hexagonal Ta4GeC2S (P-6m2, hexagonal) / r2SCAN / C 2p PDOS per atom integrated over occupied states: 3.3 / occupied C 2p band centre relative to EF: -5.51 eV / S 3p PDOS per atom integrated over occupied states: 4.5 / occupied S 3p band centre relative to EF: -6.48 eV
tetragonal Mg2AuSn (P4/mmm, tetragonal) / r2SCAN / Au 5d PDOS per atom integrated over occupied states: 9.8 / occupied Au 5d band centre relative to EF: -5.13 eV / Sn 5s PDOS per atom integrated over occupied states: 1.8 / occupied Sn 5s band centre relative to EF: -7.20 eV / Sn 5p PDOS per atom integrated over occupied states: 3.3 / occupied Sn 5p band centre relative to EF: -3.07 eV
Rb2PaNpTe4 (P2/m) / r2SCAN+rVV10 / Rb 4p PDOS per atom integrated over occupied states: 6.0 / occupied Rb 4p band centre relative to EF: -12.67 eV / Pa 6d PDOS per atom integrated over occupied states: 2.4 / Pa 5f PDOS per atom integrated over occupied states: 1.9 / occupied Pa 5f band centre relative to EF: -0.75 eV / Np 6d PDOS per atom integrated over occupied states: 2.0
orthorhombic Y7RhS5 (Cmcm, orthorhombic) / r2SCAN / Y 4d PDOS per atom integrated over occupied states: 2.1 / Rh 4d PDOS per atom integrated over occupied states: 8.4 / occupied Rh 4d band centre relative to EF: -2.32 eV / S 3p PDOS per atom integrated over occupied states: 4.6 / occupied S 3p band centre relative to EF: -5.39 eV
LaIr4Ge2 (P42/mnm) / r2SCAN / Ge 4s PDOS per atom integrated over occupied states: 1.3 / occupied Ge 4s band centre relative to EF: -9.96 eV / Ge 4p PDOS per atom integrated over occupied states: 2.8 / occupied Ge 4p band centre relative to EF: -4.44 eV
orthorhombic Y6Ru5Ga (Immm, orthorhombic) / r2SCAN / Ga 4p PDOS per atom integrated over occupied states: 2.2 / occupied Ga 4p band centre relative to EF: -2.03 eV
orthorhombic BaMgSe2 (Pnma, orthorhombic) / r2SCAN+rVV10 / Ba 5p PDOS per atom integrated over occupied states: 6.0 / VBM-referenced center of mass of the occupied Ba 5p partial DOS: -12.49 eV / Se 4p PDOS per atom integrated over occupied states: 5.4 / VBM-referenced center of mass of the occupied Se 4p partial DOS: -1.84 eV
orthorhombic Y4InGaO (Cmcm, orthorhombic) / r2SCAN / Ga 4s PDOS per atom integrated over occupied states: 1.2 / occupied Ga 4s band centre relative to EF: -6.08 eV / Ga 4p PDOS per atom integrated over occupied states: 2.7 / occupied Ga 4p band centre relative to EF: -1.44 eV / O 2p PDOS per atom integrated over occupied states: 4.9 / occupied O 2p band centre relative to EF: -6.14 eV